Simulation summary

Compound, Case, Theory, Remark, Initial-state O 1s binding-energy shift (relative to its element's mean in the defect-free film) [eV], Initial-state O 1s binding-energy shift (relative to the same atom without the defect) [eV]
amorphous InGaZnO₄, "O atom (bonded to 1 In, 2 Ga and 1 Zn; 2.91 Å from the defect) at interstitial H (charge -1; as H on metal; nearest metals In at 1.8 Å, Zn at 2.0 Å, In at 2.2 Å, In at 2.7 Å and Zn at 2.8 Å)", r2SCAN, "not checked against measurements; a learned potential made the glass; usually not the lowest form at this charge; without the cell's charged background, about 0.2 eV higher per unit of positive charge; with the core hole its sign may differ", -0.11, -0.04